DFT results

gaseous Ti(NH2)2(NMe2)⁻, singlet, anion of: diamido(dimethylamido)titanium / PBE0-D3(BJ)//ωB97X-D3(BJ) (remark: a ground state's spin is unsure; the ion is at best metastable) / electronic energy of the triplet relative to the singlet: -0.10 eV
gaseous TiF2(NH2)⁻, singlet, anion of: amidodifluorotitanium / B2GP-PLYP-D3(BJ)//ωB97X-D3(BJ) (remark: a ground state's spin is unsure) / electronic energy of the triplet relative to the singlet: -0.10 eV
gaseous HfCp2F⁻, singlet, anion of: bis(cyclopentadienyl)fluorohafnium / r²SCAN-D4//ωB97X-D3(BJ) / electronic energy of the triplet relative to the singlet: 0.23 eV
gaseous TaCl2(OEt), name: dichloro(ethoxo)tantalum / PBE0-D3(BJ)//ωB97X-D3(BJ) / electronic energy of the triplet relative to the singlet: 0.03 eV
gaseous ZrFCl2⁻, singlet, anion of: dichlorofluorozirconium / ωB97M-V//ωB97X-D3(BJ) (remark: a ground state's spin is unsure) / electronic energy of the triplet relative to the singlet: 0.23 eV
gaseous HfCpBr, name: bromo(cyclopentadienyl)hafnium / PBE0-D3(BJ)//ωB97X-D3(BJ) (remark: a ground state's spin is unsure) / electronic energy of the triplet relative to the singlet: 0.02 eV
gaseous IrOCl2⁺, singlet, cation of: dichlorooxoiridium / ωB97M-V//ωB97X-D3(BJ) / electronic energy of the triplet relative to the singlet: 0.23 eV
gaseous Co(PF3)2⁻, singlet, anion of: bis(trifluorophosphine)cobalt / r²SCAN-D4//ωB97X-D3(BJ) (remark: a ground state's spin is unsure) / electronic energy of the triplet relative to the singlet: 0.45 eV
gaseous ScCl, name: scandium monochloride / B2GP-PLYP-D3(BJ)//ωB97X-D3(BJ) (remark: a ground state's spin is unsure) / electronic energy of the triplet relative to the singlet: 0.03 eV
gaseous Ni(N2), name: (dinitrogen)nickel / B2GP-PLYP-D3(BJ)//ωB97X-D3(BJ) / electronic energy of the triplet relative to the singlet: 1.46 eV
gaseous MoCl5(NHMe2)⁺, singlet, cation of: pentachloro(dimethylamine)molybdenum / r²SCAN-D4//ωB97X-D3(BJ) (remark: a ground state's spin is unsure) / electronic energy of the triplet relative to the singlet: 0.41 eV
gaseous TaCl2(OMe), name: dichloro(methoxo)tantalum / B2GP-PLYP-D3(BJ)//ωB97X-D3(BJ) / electronic energy of the triplet relative to the singlet: 0.12 eV